Computed values

[GGA-PBE] Ba3ZrSn2O9 in Cmmm: lattice constant a = 5.934 Å, lattice constant b = 17.80 Å, lattice constant c = 4.219 Å, density = 6.593 g/cm³, mean distance to the nearest neighbour = 2.266 Å